* Al$_3$Ti (space group I4/mmm), point defect $\mathrm{Ru_{Al}}$, Al 2b site, D0_22 structure: PBEsol + defect scattering theory (remark: not checked against measurements) residual resistivity in the dilute limit (averaged over directions) 31.8 μΩ cm per at.%